First-principles data

| crystal | space group | system | method | remark | result |
|---|---|---|---|---|---|
| WMoS3Te | P3m1 | neutral S vacancy (site 1 of 3), 24-atom cell | r2SCAN | doubtful | net spin moment of the cell 0.125 μB; largest spin moment on one atom 0.047 μB |
| WZ gallium(III) arsenide | - | Pb_Ga, 1 out of 24 | PBE | doubtful | net spin moment of the cell 0.000 μB; largest spin moment on one atom 0.000 μB |
| rhombohedral C2 Ge1 Si1 | R3m | V_C[0] (next to 3 Ge and 1 Si), cell size N_atoms = 28 | r2SCAN | - | net spin moment of the cell 2 μB; largest spin moment on one atom 0.200 μB |
| monoclinic O7 Si2 Sn1 Zn1 | C2 | B_Si, 1 out of 6 | PBEsol | - | net spin moment of the cell 1 μB; largest spin moment on one atom 0.315 μB |
| monoclinic AlB₄GaN₆ | Pm | B-site Zn (site 1 of 4), 1 in 8 | PBEsol | doubtful: the moment doesn't fit the electron count, so bands are partly filled on this k-mesh | net spin moment of the cell 0.562 μB; largest spin moment on one atom 0.125 μB |
| triclinic Al1 As3 Ga1 In1 | P1 | In_As[0] (site 3 of 6), cell size N_atoms = 24 | LDA | - | net spin moment of the cell 0.000 μB; largest spin moment on one atom 0.000 μB |
| trigonal Mo2 Se1 Te3 | P3m1 | Fe_Mo (next to 6 Te), -2.25% biaxial strain in the (0001) plane, 1/8 doping | optB88-vdW | doubtful | net spin moment of the cell 2 μB |
| monoclinic cadmium metastannate (CdSnO3) | C2/m | V_Sn[0], cell size N_atoms = 30 | PBE | - | net spin moment of the cell 4.001 μB; largest spin moment on one atom 0.706 μB |